{"compound": "CaPoO₃", "space_group": "R3̄", "method": "PBE0", "calculated bandgap energy [eV]": 4.83}
{"compound": "Mg11Hg4SiTe16", "space_group": "I-42m", "method": "HSEsol", "calculated bandgap energy [eV]": 0.66}